Computed values

According to rev-vdW-DF2, the band of the Si-Cl stretch of Cl bonded to Si (2 modes per cell) at the reacting site after the step SiH2Cl2(g) → SiH2Cl* + Cl* (at the two atoms of one dimer (bare Si and bare Ge)) on otherwise H-terminated Si(001)-2×1 (2.4 nm² cell) (remark: the product may have lower forms) has a harmonic wavenumber (intensity-weighted mean) of 520 cm-1.